DFT results

At the HSEsol level, trigonal LaYCu2Te4 (P-3m1, #164) shows a computed E_g of 0.42 eV.